Computed values

formula	symmetry	theory	remark	result
hexagonal Ba4Au3Ge5	P-6m2	r2SCAN	-	NN Au–Ge separation 2.58 Å; closest Ge–Ge contact distance 2.58 Å; NN Ba–Au separation 3.51 Å
Co2HfGa	Fm-3m	r2SCAN	-	free-carrier plasma frequency 3.90 eV; root mean square (RMS) electron velocity on the Fermi surface 5.82 ×10⁵ m/s; product of resistivity and mean free path 19.3 ×10⁻¹⁶ Ω m²
tetragonal ZrCoRuSi2	I-4m2	r2SCAN	-	color coordinate L* 74; CIELAB a* 1; b* coordinate in CIELAB colour space 3; C* 4
monoclinic Sc6GeSe2S3	C2/m	r2SCAN	-	interband imaginary permittivity ε″ at 0.5 eV 51; interband imaginary permittivity ε″ at 0.75 eV 22; interband imaginary permittivity ε″ at 1 eV 8.1; interband imaginary permittivity ε″ at 1.25 eV 4.8; interband imaginary permittivity ε″ at 1.5 eV 4.0; interband imaginary permittivity ε″ at 2 eV 6.2
löllingite-type ruthenium diarsenide	-	r2SCAN+SOC	-	VB spin splitting 0.00 meV; valence-band spin-splitting coefficient α 0.00 eV Å; spin-orbit-induced spin splitting in the conduction band 0.00 meV; spin-splitting coefficient α for conduction electrons 0.00 eV Å
trigonal Ba3CrNp2O9	P-3m1	r2SCAN	-	heat of formation -3.19 eV atom⁻¹
CrSnMoO6	P42nm	r2SCAN+U	-	m_h* (ab plane) 3.7 m_e; m*_h,∥c 2.3 m_e
rhombohedral Y2Ni16Ga	R3m	r2SCAN	-	free-carrier plasma frequency 2.90 eV; root mean square (RMS) electron velocity on the Fermi surface 1.89 ×10⁵ m/s; product of resistivity and mean free path 15.6 ×10⁻¹⁶ Ω m²; minimum plasma frequency 2.65 eV; maximum Drude plasma frequency 3.02 eV; resistivity × MFP along the best axis 14.7 ×10⁻¹⁶ Ω m²
triclinic Ag3Mn(PO4)2	P-1	r2SCAN+U	-	elastic constant C45 3.1 GPa; elastic constant C46 -7.4 GPa; elastic constant C56 7.7 GPa
Mg3Rh4Ga	P4/mmm	r2SCAN	-	partial DOS of Rh 4d states at E_F per eV and Rh atom 0.48; partial DOS of Ga 4s states at E_F per eV and Ga atom 0.058; partial DOS of Ga 4p states at E_F per eV and Ga atom 0.30
cubic Ti2FeCu	Fm-3m	r2SCAN	-	Curie temperature (Tc) 823 K; magnetic ordering temperature in the mean-field approximation 964 K; paramagnetic Curie–Weiss temperature 964 K; magnon bandwidth W 358 meV
tetragonal ScPt5Al	P4/mmm	r2SCAN	metallic, and in good metals electrons carry most of the heat	bulk modulus divided by modulus of rigidity 2.38; longitudinal speed of sound 4.46 km/s; shear sound velocity 2.32 km/s; average acoustic velocity 2.59 km/s; Debye temperature 306 K; glass limit of κ_lat 0.80 W/m-K
monoclinic KGaP2O7	P2_1/c	r2SCAN	-	calculated density 3.32 g/cm³
orthorhombic TiRhIrCu	Pmmm	r2SCAN	-	μ_Ti -0.05 Bohr magnetons; μ_Rh 0.15 Bohr magnetons; μ_Ir 0.15 Bohr magnetons; μ_Cu 0.07 Bohr magnetons
monoclinic CaPu(PO4)2	C2/m	HSE06	-	calculated lowest direct bandgap 2.83 eV
triclinic C15H13ClI2N2O3	P-1	r2SCAN+rVV10	-	calculated electronic band gap 2.13 eV